Computed values

When the reaction Ni(HCOO)* + F* + HCOOH(g) → Ni(HCOO)2* + HF(g) at a top Ni atom (originally bonded to 5 F) on NiF2(110) (1.20 nm² cell) is calculated with rev-vdW-DF2//r²SCAN+rVV10 (remark: not checked against measurements), the reaction energy of the ligand's uptake is -0.36 eV.
When the reaction AlI* + F* + SiI4(g) → AlI2* + SiFI3(g) at a top Al atom (originally bonded to 5 F) on α-AlF3(11-20) (1.39 nm² cell) is calculated with RPBE//r²SCAN+rVV10 (remark: not checked against measurements; a state may be metastable), the reaction energy of the ligand's uptake is 0.77 eV.
When the reaction Ni* + en(g) → Ni(en)* (en = ethylenediamine) at the added Ni atom (originally bonded to 4 Cl) on NiCl2(10-14) plus one NiCl2 unit (1.44 nm² cell) is calculated with RPBE//r²SCAN+rVV10 (remark: not checked against measurements; its electronic state is in doubt), the reaction energy of the ligand's uptake is -1.62 eV.
We ran RPBE//r²SCAN+rVV10 on the reaction Zn(PEt3)* + PEt3(g) → Zn(PEt3)2* at a top Zn atom (originally bonded to 4 Cl) on δ-ZnCl2(100) (1.82 nm² cell) (remark: not checked against measurements) and found that its reaction energy of the ligand's uptake is 0.64 eV.
When the reaction MgCl2* + PEt3(g) → MgCl2(PEt3)* at a top Mg atom (originally bonded to 5 O) on clean MgO(100) slab (1.41 nm² cell) is calculated with r²SCAN+rVV10 (remark: not checked against measurements; a state may be metastable), the reaction energy of the ligand's uptake is -0.99 eV.
When the reaction Hf* + F* + Hacac(g) → Hf(acac)* + HF(g) at a top Hf atom (originally bonded to 6 F; already out on the surface, 6.3 Å from its lattice site) on fluorinated (-111) surface of monoclinic HfO2 with 18.3 F atoms per nm² (in a rebuilt form of the surface, 1.31 nm² cell) is calculated with HSE06-D3(BJ)//r²SCAN+rVV10 (remark: not checked against measurements; the surface has many rebuilt forms, and lower ones may exist; the surface is metastable, as it has a lower form), the reaction energy of the ligand's uptake is -1.07 eV.
We ran ωB97M-V//r²SCAN+rVV10 on the reaction GaH2* + F* + H2(g) → GaH3* + HF(g) at a top Ga atom (originally bonded to 5 F) on fivefold site of GaF3(01-12) (2.01 nm² cell) (remark: not checked against measurements; a state may be metastable) and found that its reaction energy of the ligand's uptake is 1.34 eV.
When the reaction Al(OiPr)* + F* + iPrOH(g) → Al(OiPr)2* + HF(g) at a top Al atom (originally bonded to 3 F and 3 O) on fluorinated α-Al2O3(0001) with 10.2 F/nm² (in a rebuilt form of the surface, 1.37 nm² cell) is calculated with rev-vdW-DF2//r²SCAN+rVV10 (remark: not checked against measurements; the surface has many rebuilt forms, and lower ones may exist), the reaction energy of the ligand's uptake is -0.41 eV.
When the reaction Sn* + F* + NH3(g) → Sn(NH2)* + HF(g) at a top Sn atom (originally bonded to 6 F) on (001)-oriented SnF4 surface (1.65 nm² cell) is calculated with rev-vdW-DF2//r²SCAN+rVV10 (remark: not checked against measurements), the reaction energy of the ligand's uptake is -0.03 eV.
When the reaction Si* + F* + H(Me2amd)(g) → Si(Me2amd)* + HF(g) (Me2amd = N,N'-dimethylacetamidinate) at a top Si atom (originally bonded to 3 N and 1 F) on β-Si3N4(0001) with F and NH coverages of 6.0 and 6.0 nm⁻², respectively (1.50 nm² cell) is calculated with RPBE//r²SCAN+rVV10 (remark: not checked against measurements), the reaction energy of the ligand's uptake is 1.86 eV.
When the reaction Cu* + PMe3(g) → Cu(PMe3)* at a top Cu atom (originally bonded to 3 Cl) on (110)-oriented CuCl surface (1.60 nm² cell) is calculated with ωB97M-V//r²SCAN+rVV10 (remark: not checked against measurements; the whole slab distorted, so it may not be the real surface), the reaction energy of the ligand's uptake is -1.44 eV.
We ran rev-vdW-DF2//r²SCAN+rVV10 on the reaction GaI* + Cl* + HI(g) → GaI2* + HCl(g) at a top Ga atom (originally bonded to 3 N and 2 Cl) on GaN(0001) with 3 Cl per 4 outermost Ga atoms (1.05 nm² cell) (remark: not checked against measurements; a state may be metastable; the polar slab has an unscreened field) and found that its reaction energy of the ligand's uptake is 2.96 eV.
When the reaction Zr(OCH3)3* + F* + Si(CH3)3(OCH3)(g) → Zr(OCH3)4* + SiF(CH3)3(g) at the added Zr atom (originally bonded to 6 F) on β-ZrF4(100) with one added ZrF4 unit (1.54 nm² cell) is calculated with rev-vdW-DF2//r²SCAN+rVV10 (remark: not checked against measurements), the reaction energy of the ligand's uptake is -0.23 eV.
When the reaction Sc* + CH3OH(g) → Sc(OCH3)* + H* (on O) at a top Sc atom (originally bonded to 5 O) on clean Sc2O3(111) slab with the bixbyite structure (1.67 nm² cell) is calculated with HSE06-D3(BJ)//r²SCAN+rVV10 (remark: not checked against measurements), the reaction energy of the ligand's uptake is -1.88 eV.
We ran rev-vdW-DF2//r²SCAN+rVV10 on the reaction Si(CH3COO)* + CH3COOH(g) → Si(CH3COO)2* + H* (on O) at a top Si atom (originally bonded to 4 O) on a-SiO2 carrying 1.4 free OH nm⁻² (1.45 nm² cell) (remark: not checked against measurements; a state may be metastable; another Si also takes a fifth neighbour, which the equation doesn't show; one patch of a glass that a learned potential made; the site is in a strained three-membered ring; the surface is metastable, as it has a lower form) and found that its reaction energy of the ligand's uptake is -0.59 eV.
We ran ωB97M-V//r²SCAN+rVV10 on the reaction Cd* + F* + Zn(C2H5)2(g) → Cd(C2H5)* + ZnF(C2H5)(g) at a top Cd atom (originally bonded to 7 F) on (111)-oriented CdF2 surface (1.50 nm² cell) (remark: not checked against measurements; a state may be metastable) and found that its reaction energy of the ligand's uptake is 0.95 eV.
When the reaction In* + THF(g) → In(THF)* at a top In atom (originally bonded to 3 O and 3 F) on fluorinated bixbyite In2O3(111), with 3.4 F per nm² (1.78 nm² cell) is calculated with ωB97M-V//r²SCAN+rVV10 (remark: not checked against measurements; a state may be metastable), the reaction energy of the ligand's uptake is -0.73 eV.
We ran RPBE//r²SCAN+rVV10 on the reaction Ga(tfac)* + Htfac(g) → Ga(tfac)2* + H* (on O) (tfac = trifluoroacetylacetonate) at a top Ga atom (originally bonded to 3 O) on adsorbate-free β-Ga2O3(010) (1.37 nm² cell) (remark: not checked against measurements; a state may be metastable; crowded by its periodic images; the surface is metastable, as it has a lower form) and found that its reaction energy of the ligand's uptake is -1.23 eV.
When the reaction La(Me2amd)2* + Cl* + H(Me2amd)(g) → La(Me2amd)3* + HCl(g) (Me2amd = N,N'-dimethylacetamidinate) at a top La atom (originally bonded to 8 Cl) on (10-10)-oriented LaCl3 surface (1.96 nm² cell) is calculated with RPBE//r²SCAN+rVV10 (remark: not checked against measurements; a state may be metastable), the reaction energy of the ligand's uptake is 2.11 eV.
We ran HSE06-D3(BJ)//r²SCAN+rVV10 on the reaction CaCl2* + pyridine(g) → CaCl2(py)* (py = pyridine) at a top Ca atom (originally bonded to 5 O) on clean CaO(100) slab (1.37 nm² cell) (remark: not checked against measurements; a state may be metastable) and found that its reaction energy of the ligand's uptake is -0.98 eV.
When the reaction Cu(py)* + pyridine(g) → Cu(py)2* (py = pyridine) at a top Cu atom (originally bonded to 3 I) on CuI(110) (1.52 nm² cell) is calculated with HSE06-D3(BJ)//r²SCAN+rVV10 (remark: not checked against measurements; a state may be metastable; crowded by its periodic images; includes a rearrangement of the surface), the reaction energy of the ligand's uptake is -0.51 eV.
When the reaction ZrI3* + F* + SiI4(g) → ZrI4* + SiFI3(g) at a top Zr atom (originally bonded to 6 F) on ZrF4 in the amorphous phase (1.39 nm² cell) is calculated with ωB97M-V//r²SCAN+rVV10 (remark: not checked against measurements; one site of one small amorphous model), the reaction energy of the ligand's uptake is 0.45 eV.
We ran RPBE//r²SCAN+rVV10 on the reaction Pb* + F* + C2H6(g) → Pb(C2H5)* + HF(g) at a top Pb atom (originally bonded to 7 F) on β-PbF2(111) (1.35 nm² cell) (remark: not checked against measurements; may include a rearrangement of the surface) and found that its reaction energy of the ligand's uptake is 4.26 eV.
We ran rev-vdW-DF2//r²SCAN+rVV10 on the reaction Li* + F* + Hacnac(g) → Li(acnac)* + HF(g) (acnac = 4-iminopent-2-en-2-olate) at a top Li atom (originally bonded to 5 F) on (100)-oriented LiF surface (1.18 nm² cell) (remark: not checked against measurements) and found that its reaction energy of the ligand's uptake is 1.45 eV.